First-principles data

## Rb3TlLa2O4 in R-3m, no. 166, nonmagnetic calculation
DFT-r2SCAN results
ρ_calc: 5.64 g/cm^3
atomisation energy per atom: 4.59 eV atom⁻¹
Fermi-level density of states: 0.11 per eV per atom

## UBi2 in P4/nmm
DFT-r2SCAN results
ρ_calc: 11.72 g/cm^3
signed distance to the hull of all other phases (positive above): -13 meV per atom
atomisation energy per atom: 3.64 eV atom⁻¹
Fermi-level density of states: 0.63 per eV per atom
observed: density = 12.38 g/cm³ (tetragonal)

## Lu2TeO6 in P-31c
DFT-PBE results
ρ_calc: 7.86 g/cm^3
signed distance to the hull of all other phases (positive above): 89 meV per atom
atomisation energy per atom: 5.66 eV atom⁻¹

## LaCr2Si2C in P4/mmm, no. 123
DFT-r2SCAN results
ρ_calc: 5.74 g/cm^3
signed distance to the hull of all other phases (positive above): 26 meV per atom
atomisation energy per atom: 5.06 eV atom⁻¹
Fermi-level density of states: 0.45 per eV per atom